{"formula": "aqueous conversion of [Cu(NH2OH)(H2O)3]⁺ (tetrahedral, singlet, ligand bound by 1 amine N, protonated at O on N) to [Cu(NH2OH)(H2O)2]⁺ (T-shaped, singlet, ligand bound by 1 amine N, protonated at O on N)", "case": "balanced by liquid water; ligand, in any protonation state: hydroxylamine", "xc": "ωB97M-V/SMD//B3LYP-D4 with 12 explicit outer waters and a learned potential's vibrations", "remark": "not checked against measurements; unsure by about 10 kJ/mol", "standard Gibbs energy change at 25 °C [kJ mol⁻¹]": 9.0}
{"formula": "a-In–Ga–Zn–O with cation ratio In:Ga:Zn = 1:2:1", "case": "O atom (bonded to 1 Ga and 2 Zn; 3.22 Å from the defect) at an O vacancy (charge +2; the missing O was bonded to 1 In and 2 Ga; nearest metals Ga at 2.1 Å, In at 2.4 Å, Ga at 2.5 Å, Ga at 3.2 Å and Ga at 3.4 Å)", "xc": "LAK on r²SCAN geometries", "remark": "such values missed their lab check; a learned potential made the glass", "C_Q(¹⁷O) [MHz]": 3.60}
{"formula": "a-InGaZnO4 obtained at a quenching rate of 270 K ps⁻¹", "case": "O atom (bonded to 2 Ga; 3.87 Å from the defect) at an O vacancy holding one H (charge +1; as H on metal; the missing O was bonded to 1 In, 1 Ga and 1 Zn; nearest metals Ga at 2.0 Å, In at 2.1 Å, Zn at 2.7 Å, In at 3.1 Å and Ga at 3.4 Å)", "xc": "LAK on r²SCAN geometries", "remark": "such values missed their lab check; a learned potential made the glass", "C_Q(¹⁷O) [MHz]": -5.20}
{"formula": "Cu", "sg": "Fm-3m, #225", "case": "step edge parallel to [011] between (100) terraces, vicinal model: unreconstructed (3 -1 1), single-height steps, terrace width = 3.8 Å", "xc": "r²SCAN+rVV10 on rescaled PBEsol geometries", "remark": "rough, as it depends on the slab's thickness; such dipoles came out smaller than the few measured ones", "electric dipole moment of one repeat length of step (positive for work function change ΔΦ < 0) [D]": 0.034}
{"formula": "PtLuAs", "sg": "P6_3/mmc, #194", "case": "r2SCAN-relaxed structure", "xc": "DFT-HSE06", "G/A (ballistic) across (0001) [×10¹⁵ S/m²]": 0.332, "G/A (ballistic) across (10-10) [×10¹⁵ S/m²]": 0.180, "G/A (ballistic) across (11-20) [×10¹⁵ S/m²]": 0.175, "G/A (ballistic) across (10-11) [×10¹⁵ S/m²]": 0.205}
{"formula": "gaseous GaBr3", "case": "name: gallium tribromide", "xc": "binary-encounter-Bethe (BEB) theory on Hartree-Fock orbitals with an ωB97M-V threshold", "remark": "not checked against measurements", "total ionization cross section at an incident electron energy of 12 eV [Å²]": 0.198, "total ionization cross section at an incident electron energy of 15 eV [Å²]": 2.40, "total ionization cross section at an incident electron energy of 20 eV [Å²]": 6.09, "total ionization cross section at an incident electron energy of 30 eV [Å²]": 10.4, "total ionization cross section at an incident electron energy of 50 eV [Å²]": 13.4, "total ionization cross section at an incident electron energy of 70 eV [Å²]": 13.8}
{"formula": "SiHN(C(CH3)(NCH3))(CH3)* → Me-amd* + SiH* on the Si-terminated NiSi2(111) surface", "case": "Me-amd: N,N'-dimethylacetamidinate", "xc": "r²SCAN+rVV10//rev-vdW-DF2", "remark": "not checked against measurements", "ΔE of reaction with adsorbates at infinite separation [eV]": 0.07}
{"formula": "interstitial H in amorphous In-Ga oxide (In:Ga = 1:5)", "case": "180-atom sample no. 3", "xc": "DD-PBE0 + transition-state theory with r²SCAN prefactors", "remark": "a learned potential made the glass; the activation energy is too high, to judge by measurements; the highest saddle's energy is only estimated", "base-10 logarithm of the defect diffusivity in cm²/s at 100 °C in the +1 charge state": -23.2, "base-10 logarithm of the defect diffusivity in cm²/s at 200 °C in the +1 charge state": -18.4, "base-10 logarithm of the defect diffusivity in cm²/s at 300 °C in the +1 charge state": -15.2, "base-10 logarithm of the defect diffusivity in cm²/s at 400 °C in the +1 charge state": -13.0}
{"formula": "EtSH adsorbed on hydroxylated hexagonal La2O3(0001), with 10.0 OH per nm²", "case": "coverage 0.83 per nm², reacted: split into C2H5S (on La) and H (on O), 1 S-H bond opened", "xc": "ωB97M-V//r²SCAN+rVV10", "remark": "not checked against measurements; one of several forms of this termination; the surface is metastable, as it has a lower form; other products may be lower", "energy of reactive adsorption from the gas phase, negative for exothermic adsorption [eV]": -1.09}
{"formula": "Si2N2O", "sg": "Cmc21", "case": "Cu on Si's site, in its lowest form at each charge", "xc": "DFT-HSE06", "remark": "not checked against measurements", "charge-state transition level (3-/2-) referenced to the VBM [eV]": 5.60, "pressure coefficient of the energy separation from the VBM up to the (-2/-3) level [meV/GPa]": 22, "pressure coefficient of the energy separation from the (-2/-3) level up to the CBM [meV/GPa]": 36}
{"formula": "hexagonal BN", "case": "hydrogen-for-nitrogen substitution", "xc": "r²SCAN+rVV10 with HSE06 band edges", "remark": "such peaks were too low in GaN", "emission peak energy for radiative electron capture in charge state +2 [eV]": 2.22}
{"formula": "aqueous cleavage of the Zn-O bond of Zn(OH)(H2O)2-OSn(OH)3 (a cluster model of an oxide of In, Ga, Zn or Sn, such as IGZO or ITO) by acid hydrolysis with H3O⁺", "case": "3 extra explicit H2O, [etchant] = 1 M, hydrolysis pathway", "xc": "ωB97M-V/SMD//B3LYP-D4", "remark": "this method missed its lab check; includes the metal's uptake of water; the metal may hold too few waters; forms with a further bridge, which can be much lower, were left out", "ΔE_elec(TS, Zn–O cleavage) vs. separated reactants [kJ mol⁻¹]": -183.5, "electronic energy of the exit-channel complex relative to the separated-reactant asymptote [kJ mol⁻¹]": -185.8}
{"formula": "ferroelectric orthorhombic HfO2", "case": "vacant oxygen site adjacent to a titanium-for-hafnium substitution, lowest-energy structure taken separately for each charge", "xc": "DFT-r2SCAN", "remark": "not checked against measurements", "lowest of the three principal elastic dipole components, charge +2, Fermi level pinned to the VBM (positive = lattice dilation) [eV]": -13.8, "intermediate principal value of the elastic dipole tensor (positive = expansive) for charge state +2, Fermi level at the VBM [eV]": -5.5, "most positive principal value of the elastic dipole tensor for charge state +2, Fermi level pinned at the VBM (positive for an expansive defect) [eV]": 1.0}
{"formula": "a-In–Ga–Zn–O with cation ratio In:Ga:Zn = 3:1:2", "case": "Zn atom (bonded to 4 O; 2.29 Å from the defect) at an O vacancy holding one H (charge +1; as H on metal; the missing O was bonded to 1 In and 3 Zn; nearest metals Zn at 2.0 Å, In at 2.1 Å, Zn at 2.4 Å, Zn at 2.5 Å and Zn at 3.4 Å)", "xc": "DFT-r2SCAN", "remark": "not checked against measurements; a learned potential made the glass; without the cell's charged background, about 0.2 eV higher per unit of positive charge; with the core hole its sign may differ", "Zn 1s binding energy shift in the initial-state approximation, relative to the Zn mean in the pristine film [eV]": 0.53, "initial-state zinc 1s core-electron binding energy minus that of the same atom without the defect [eV]": 0.62}
{"formula": "gas-phase dissociative electron attachment e⁻ + Zn(OH)(hfac) → Zn(OH) + hfac⁻", "case": "hfac: hexafluoroacetylacetonato", "xc": "B2GP-PLYP-D3(BJ)//ωB97X-D3(BJ)", "remark": "not checked against measurements", "0 K thermochemical threshold energy [eV]": 0.27}
{"formula": "electron-attachment-induced fragmentation of vapor-phase RuCl2Br2 into RuCl2Br⁻ and neutral Br", "xc": "r²SCAN-D4//ωB97X-D3(BJ)", "remark": "not checked against measurements", "0 K thermochemical threshold energy [eV]": -1.22}
{"formula": "wurtzite GaN", "sg": "P63mc", "case": "interstitial Mo, net spin 0 μB at charge +4 and 1 μB at charge +3, in a metastable form at charge +3", "xc": "DD-r²SCAN", "remark": "a lower electronic state was found; such values missed their lab check", "lattice relaxation energy in charge state +4, starting from the relaxed structure of charge state +3 [eV]": 1.17, "Huang–Rhys factor in charge state +4, starting from the geometry of charge state +3": 39, "1D effective phonon energy ħΩ, charge +4, +4/+3 CCD [meV]": 27, "lattice relaxation energy in charge state +3, starting from the relaxed structure of charge state +4 [eV]": 1.07, "Huang–Rhys factor in charge state +3, starting from the geometry of charge state +4": 40, "1D effective phonon energy ħΩ, charge +3, +4/+3 CCD [meV]": 24}
{"formula": "isolated neutral Co–Au atom pair", "case": "lowest-energy state found, zero impact parameter, as a function of c.m. collision energy", "xc": "scalar-relativistic MP2", "remark": "not checked against measurements; less sure, as one determinant describes the pair poorly", "closest-approach distance at 1 eV [angstrom]": 1.843, "closest-approach distance at 3 eV [angstrom]": 1.756, "closest-approach distance at 10 eV [angstrom]": 1.584}
{"formula": "m-ZrO2 (110) slab in vacuum (P21/c, 8 cation layers)", "case": "NH3 adsorbed on both faces, 3 per 39 Å² on each", "xc": "one-shot HSE06 on r²SCAN+rVV10 orbitals and geometries", "remark": "not checked against measurements; some molecules are loosely bound and turn easily; sensitive to the arrangement of H; the k-mesh can miss a band edge", "average ionization potential of the two surfaces [eV]": 6.12, "mean of the top- and bottom-surface EAs [eV]": 0.89, "theoretical band gap (counting any surface states) [eV]": 5.23}
{"formula": "the gas-phase ion-pair formation e⁻ + GeCl3Br → GeCl2Br⁺ + Cl⁻ + e⁻", "xc": "B2GP-PLYP-D3(BJ)//ωB97X-D3(BJ)", "remark": "not checked against measurements", "0 K thermochemical threshold energy [eV]": 8.52}
{"formula": "W6 cluster on Ru(0001)", "case": "minimum-energy piled-up or vertical arrangement", "xc": "r²SCAN+rVV10", "minimum W-W interatomic distance in the cluster [angstrom]": 2.43, "shortest interatomic distance to Ru in the surface [angstrom]": 2.37, "net Bader charge of the cluster [e]": 1.73, "m_s of the cluster (Hirshfeld, net) [Bohr magnetons]": 0.0, "adhesion energy relative to the free cluster frozen in its supported geometry (positive = bound) [eV]": 21.18}
{"formula": "hydroxylated (111)-oriented slab of bixbyite In2O3 with 3.4 bridged OH groups per nm²", "case": "surface O atom (bonded to H and In, and to Hf of the adsorbate; 0.8 Å above the adsorbate-free surface's top heavy atom) beside the adsorbed product of the step O-H* + Hf(NMe2)4 → O-Hf(NMe2)3* + HNMe2, adsorption density 0.56 nm⁻²", "xc": "PBEsol ΔSCF on r²SCAN+rVV10 geometries", "remark": "its lab check passed, but had no case like this; the product may have lower forms", "BE(O 1s) relative to E_vac of the surface prior to adsorption (single-line experimental calibration) [eV]": 535.71, "O 1s core-level shift with respect to the substrate line [eV]": 1.66}
{"formula": "a-In–Ga–Zn–O with cation ratio In:Ga:Zn = 1:1:4", "case": "In atom (bonded to 6 O; 3.86 Å from the defect) at interstitial H (charge -1; as H on metal; nearest metals In at 1.8 Å, Ga at 2.4 Å, Zn at 2.6 Å, Zn at 2.7 Å and Ga at 3.3 Å)", "xc": "LAK on r²SCAN geometries", "remark": "such values missed their lab check, which had only other elements; a learned potential made the glass; usually not the lowest form at this charge", "¹¹⁵In nuclear quadrupole coupling constant (C_Q) [MHz]": 89}
{"formula": "Al self-interstitial diffusion along a grain boundary in CsCl-type NiAl (Σ3 symmetric tilt, plane (111), axis [1-10])", "xc": "DFT-PBEsol", "remark": "not checked against measurements; the defect's lowest form includes an antisite, and might come apart", "defect formation energy at the boundary minus that of the same defect in bulk NiAl [eV]": -4.08}
{"formula": "SiF2 adsorbed on NiSi(111) exposing both Ni and Si atoms", "xc": "detailed balance with unit sticking on RPBE//rev-vdW-DF2", "remark": "the same calculation in rev-vdW-DF2 missed its lab check on binding energies; some starts fell apart, so it may be short-lived", "log10 of the rate constant for desorption in s⁻¹ at 200 °C": -0.5, "log10 of the rate constant for desorption in s⁻¹ at 300 °C": 2.5, "log10 of the rate constant for desorption in s⁻¹ at 400 °C": 4.6}
{"formula": "A15 AlNb3", "sg": "Pm-3n, #223", "case": "r2SCAN-relaxed structure", "xc": "PBEsol + Boltzmann transport with a constant mean free path", "remark": "not checked against measurements; the lattice has imaginary phonons at 295 K in one or more functionals", "three-axis average of the transverse orbital MR at a field-mean free path product of 100 T nm [%]": 4.8, "three-axis average of the transverse orbital MR at a field-mean free path product of 1000 T nm [%]": 88, "ordinary (orbital) longitudinal magnetoresistance averaged over three axes at a field–mean-free-path product of 100 T nm [%]": 1.8, "ordinary (orbital) longitudinal magnetoresistance averaged over three axes at a field–mean-free-path product of 1000 T nm [%]": 18}
{"formula": "gas-phase dissociation Hf(OMe)4(NCMe)⁻ → Hf(OMe)4⁻ + MeCN", "case": "NCMe: acetonitrile", "xc": "ωB97M-V//ωB97X-D3(BJ)", "remark": "not checked against measurements", "E_diss at 0 K [eV]": 1.34}
{"formula": "TiO2(110) (rutile, initially clean) following 1:2 O-to-Cl exchange of 1.7 O/nm²", "case": "surface area of 1.15 nm² per cell", "xc": "r²SCAN+rVV10", "remark": "a rebuilt layer, which a real surface needn't reach; from a provisional projection; sensitive to the slab's thickness", "mean Cl-Ti ICOHP for added Cl bonded to 1 Ti [eV]": -5.04, "mean ICOBI per Cl–Ti bond, added Cl with 1 Ti neighbours": 1.08}
{"formula": "aqueous-phase cathodic half-reaction [Ru(OH)2(H2O)4]⁺ + H⁺ + e⁻ → [Ru(OH)(H2O)5]⁺", "xc": "PBE0-D3(BJ)/SMD//B3LYP-D4 with 12 explicit outer waters", "remark": "the method's mean absolute error on like measurements is 0.19 V", "E°_red (vs. SHE) [V]": -0.19}
{"formula": "OH-terminated Cu2O(100) (5.6 bridging groups per nm², a model for native Cu oxide) relative to OH-terminated amorphous SiO2 (4.1 groups per nm²)", "case": "initial uptake of MoOCl4 with no inhibitor, precursor gas at 10 Pa", "xc": "transition-state theory on HSE06-D3(BJ)//r²SCAN+rVV10 (no better than guessing on published processes)", "remark": "r2SCAN+rVV10 missed its lab check on sticking probabilities; first steps on ideal surfaces, not a film's selectivity; one patch of a glass that a learned potential made; the slab has a lower form; this approach missed its lab check on selectivity; uptake on oxidised Cu may be too high", "log₁₀ of the uptake selectivity ratio, oxidized Cu over SiO2, at 250 °C": 1.1, "log₁₀ of the uptake selectivity ratio, oxidized Cu over SiO2, at 400 °C": 1.9, "log₁₀ of the uptake selectivity ratio, oxidized Cu over SiO2, at 550 °C": 2.4}
{"formula": "polar Pca2₁ Hf0.5Zr0.5O2 with cation-site fractions of 6.25% Y and 6.25% Ta", "case": "fully relaxed, one Hf14Zr14Y2Ta2O64 SQS, uniform switching through the tetragonal P4_2/nmc structure", "xc": "DFT (LDA)", "remark": "the same calculation in r2SCAN+rVV10 missed its lab check; real films switch at far lower fields", "intrinsic E_c from the steepest slope of the path (forward) [MV/cm]": 12.6, "intrinsic coercive field for backward switching, from the steepest slope of the energy path [MV/cm]": 13.1}
{"formula": "SiBrI2* → SiBrI* + I* on the Si-terminated C54-TiSi2(111) surface", "xc": "RPBE//rev-vdW-DF2", "reaction barrier measured from the adsorbed reactant [eV]": 0.03}